DFT results

* the aqueous cleavage of the Si-C bond of Si(OH)3-CH3 (a cluster model of a low-k organosilicate) by water (helped by ethylenediamine), 3 further explicit waters, etchant at 1 mol/L, associative path: ωB97M-V/C-PCM//B3LYP-D4 (remark: this method missed its lab check) largest free energy barrier at 25 °C measured from the reactants or any preceding minimum 150.0 kJ mol⁻¹, log10 of the Eyring rate constant per bond (s⁻¹) at 25 °C and 1 M etchant -13.5
* the aqueous cleavage of the Si-H bond of SiH(SiH3)2-H (a cluster model of silicon) by OH⁻, 2 further explicit waters, etchant at 1 mol/L, an alternative to the lowest path found, associative path: LC-ωPBE-D3(BJ)/SMD//B3LYP-D4 (remark: this method missed its lab check) largest free energy barrier at 25 °C measured from the reactants or any preceding minimum 69.9 kJ mol⁻¹